Calculated properties

an adatom of Cl on free-standing monolayer antimonene (buckled honeycomb)
functional: rev-vdW-DF2
remark: not checked against measurements
binding energy of the free neutral atom to the sheet (positive if bound): 2.18 eV

gaseous AlH2Me, name: dihydrido(methyl)aluminium
functional: CCSD(T)//ωB97X-D3(BJ)
vertical IP: 10.62 eV
adiabatic ionization potential: 9.58 eV

gas-phase reaction [Sr(OH)2]2 → 2 Sr(OH)2
functional: a collision-limit estimate on PBE0-D3(BJ)
remark: not checked against measurements
log10 of the upper limit to the high-pressure-limit rate constant (s⁻¹) at 200 °C: -9.0
log10 of the upper limit to the high-pressure-limit rate constant (s⁻¹) at 300 °C: -4.5
log10 of the upper limit to the high-pressure-limit rate constant (s⁻¹) at 400 °C: -1.3

gaseous LaCl3, name: lanthanum trichloride
functional: PBE0-D3(BJ)//ωB97X-D3(BJ)
vertical IP: 10.70 eV